First-principles data

DFT-r2SCAN gives monoclinic SiGe5O12 (Cm) a density of 3.757 g/cc, a mean distance to the closest neighbouring atom of 1.700 Å, a lattice constant a of 12.23 Å, a b-axis length of 9.413 Å, a lattice constant c of 4.874 Å and a conventional-cell β of 113.2 deg. DFT-r2SCAN predicts that tetragonal Mg4HfZr3Ni8 (I4/mmm) has a density of 7.069 g/cc, a mean distance to the closest neighbouring atom of 2.676 Å, a lattice constant a of 8.866 Å, a lattice constant c of 6.090 Å, a mean Zr–neighbor distance (14 nearest neighbors) of 2.871 Å and a mean Hf–neighbor distance (14 nearest neighbors) of 2.856 Å. DFT-HSE06 predicts that K2B4BiPO12 (P-1) has a density of 3.837 g/cc, a mean distance to the closest neighbouring atom of 1.557 Å, a lattice constant a of 4.684 Å, a b-axis length of 6.744 Å, a lattice constant c of 8.304 Å and a mean Bi–neighbor distance (6 nearest neighbors) of 2.075 Å. DFT-PBEsol gives rhombohedral K4ZnAsP (R3m) a density of 2.256 g/cc, a mean distance to the closest neighbouring atom of 2.846 Å, a lattice constant a of 5.634 Å, a lattice constant c of 26.33 Å, a mean nearest-neighbour distance of P of 2.195 Å and a mean nearest-neighbour distance of As of 2.293 Å. DFT-r2SCAN gives monoclinic CaPbBi2As2O12 (C2) a density of 6.726 g/cc, a mean distance to the closest neighbouring atom of 1.950 Å, a lattice constant a of 11.63 Å, a b-axis length of 9.104 Å, a lattice constant c of 5.254 Å and a conventional-cell β of 116.7 deg. DFT-r2SCAN gives tetragonal Ca6HfSe6S2 (I4/mmm) a density of 3.993 g/cc, a mean distance to the closest neighbouring atom of 2.790 Å, a lattice constant a of 8.223 Å, a lattice constant c of 11.77 Å, a mean S–neighbor distance (5 nearest neighbors) of 2.859 Å and a mean Se–neighbor distance (5 nearest neighbors) of 2.897 Å. DFT-r2SCAN gives RbCaVI2Cl4 (C2) a density of 3.074 g/cc, a mean distance to the closest neighbouring atom of 2.622 Å, a lattice constant a of 7.165 Å, a b-axis length of 11.66 Å, a lattice constant c of 7.457 Å and a conventional-cell β of 97.47 deg. DFT-r2SCAN gives La5TlSe3S (Cm) a density of 6.614 g/cc, a mean distance to the closest neighbouring atom of 3.031 Å, a lattice constant a of 13.80 Å, a b-axis length of 6.156 Å, a lattice constant c of 9.752 Å and a conventional-cell β of 135.0 deg. DFT-r2SCAN predicts that TaTi2Ni3Al18 (C2) has a density of 4.382 g/cc, a mean distance to the closest neighbouring atom of 2.665 Å, a lattice constant a of 8.839 Å, a b-axis length of 11.75 Å, a lattice constant c of 7.567 Å and a conventional-cell β of 115.2 deg. DFT-r2SCAN gives monoclinic InAlGa3Sb5 (Cm) a density of 5.277 g/cc, a mean distance to the closest neighbouring atom of 2.675 Å, a lattice constant a of 22.88 Å, a b-axis length of 4.405 Å, a lattice constant c of 6.229 Å and a conventional-cell β of 105.8 deg. DFT-r2SCAN predicts that Ti12Sn3Pb (Imm2) has a density of 6.579 g/cc, a mean distance to the closest neighbouring atom of 2.819 Å, a lattice constant a of 5.750 Å, a b-axis length of 9.501 Å, a lattice constant c of 10.51 Å and a mean Sn–neighbor distance (12 nearest neighbors) of 2.944 Å. DFT-PBEsol predicts that monoclinic AgZn2GaTe4 (Pm) has a density of 5.840 g/cc, a mean distance to the closest neighbouring atom of 2.615 Å, a lattice constant a of 7.136 Å, a b-axis length of 4.331 Å, a lattice constant c of 7.533 Å and a conventional-cell β of 90.16 deg.